Computed values

Calculations on an O atom (neighbours Zn at 1.94 Å (which has 3 O), In at 2.07 Å (6 O), In at 2.10 Å (5 O); 2.61 Å from the defect) at interstitial H (charge -1; as H on metal; nearest metals Zn at 1.8 Å, In at 1.9 Å, Zn at 2.5 Å, Ga at 2.8 Å and In at 3.1 Å) in low-density a-InGaZnO₄ (ρ = 5.53 g/cm³) with HSE06 on r2SCAN geometries (remark: such values missed their lab check; a learned potential made the glass; usually not the lowest form at this charge) yield a C_Q(¹⁷O) of 4.79 MHz and an EFG tensor asymmetry of 0.27.